Simulation summary

Task: estimate the r2SCAN meta-GGA result for Ir4CuAl5 in P4/mmm.
Answer: elastic constant (C11) 377 GPa, elastic constant (C12) 142 GPa, elastic constant (C13) 166 GPa, elastic constant (C33) 308 GPa, elastic constant (C44) 138 GPa and elastic constant (C66) 135 GPa